At the r2SCAN+rVV10 level, the band of the antisymmetric deformation of CH3 bonded to N (mixed with the antisymmetric deformation of CH3 bonded to Si; 4 modes per cell) at the reacting site before the step O-H* + O-SiMe2(NMe2)* → (O)2SiMe2* + HNMe2 (earlier: SiMe2(NMe2)2 binds at O-H and loses NMe2 as HNMe2) on hydroxylated α-Al2O3(0001) slab bearing 15.3 bridging OH per square nanometer of surface (1.4 nm² per periodic cell) shows a share of the named motion in the band of 70 %.

According to r2SCAN+rVV10, the band of the rock of NH2 bonded to Si (2 modes per cell) at the reacting site before the step N-H* + SiMe3Cl → N-SiMe2Cl* + CH4 on β-Si3N4(0001) with 6.0 NH2 and 6.0 NH per nm² (1.5 nm² cell) (remark: less sure, as it couples to atoms that were held) has a share of the named motion in the band of 78 %.

At the r2SCAN+rVV10 level, the band of the antisymmetric Hf-O stretch of O bonded to Hf and three La (mixed with the antisymmetric La-O stretch of O bonded to Hf and three La; one mode per cell) at the reacting site after the step O-H* + O-HfCl3* → (O)2HfCl2* + HCl (earlier: HfCl4 binds at O-H and loses Cl as HCl) on hydroxylated hexagonal La2O3(0001) with 10.0 × 10¹⁴ OH per cm² (1.2 nm² per periodic cell) (remark: one of several forms of this termination; the product may have lower forms; less sure, as it couples to atoms that were held) shows a share of the named motion in the band of 41 %.

At the r2SCAN+rVV10 level, the band of the bend of OH bonded to two Hf (mixed with the antisymmetric Hf-O stretch of O bonded to three Hf; the 4th highest in wavenumber of 4 such; one mode per cell) at the reacting site after the step O-H* + O-HfCl3* → (O)2HfCl2* + HCl (earlier: HfCl4 binds at O-H and loses Cl as HCl; one surface proton had also moved) on hydroxylated m-HfO2(001) (7.6 μ-OH per nm²) (1.1 nm² per periodic cell) (remark: the product may have lower forms) shows a share of the named motion in the band of 61 %.